Calculated properties

| Formula | Space group | Case | Functional | Result |
|---|---|---|---|---|
| ordered Pt₃Si₁.₅Ge₀.₅ | C2/m, monoclinic | - | r2SCAN | density of electronic states g(E) within roughly 0.4 eV on either side of the Fermi level 0.342 states/eV per atom |
| AlBN2 | P3m1 | (11-20) surface, 12.8 Å film | PBEsol | electron affinity 2.63 eV |